Computed values

Formula & Case & Method & Remark & Overall ΔE per removed atom [eV] \\
\hline
amorphous Al2O3 surface with an F coverage of 7.2 nm⁻² & reaction Al* + 3 F* + 2 PMe3(g) → Al vacancy + AlF3(PMe3)2(g) at a top Al atom (originally bonded to 2 O and 2 F), 1.11 nm² cell & RPBE//r2SCAN+rVV10 & not checked against measurements; one patch of a glass that a learned potential made; the surface is metastable, as it has a lower form & 0.15 \\
α-AlF3(01-12) with one added AlF3 unit & reaction Al* + 3 F* + HNMe2(g) → AlF2(NMe2)(g) + HF(g) at the added Al atom (originally bonded to 5 F), 1.92 nm² cell & ωB97M-V//r2SCAN+rVV10 & r2SCAN+rVV10 missed its lab check on which materials etch & 4.18 \\
HfF4(100) & reaction Hf* + 4 F* + 2 Hacac(g) → Hf vacancy + HfF2(acac)2(g) + 2 HF(g) at a top Hf atom (originally bonded to 6 F), 1.52 nm² cell & RPBE//r2SCAN+rVV10 & r2SCAN+rVV10 missed its lab check on which materials etch & 0.99 \\